Computed values

| Compound | Symmetry | Method | Mass density [g/cm³] | Formation energy with respect to competing phases [meV/atom] | Cohesive energy [eV/atom] |
|---|---|---|---|---|---|
| CdRbAs | P6_3/mmc | DFT-r2SCAN | 4.68 | 13 | 2.09 |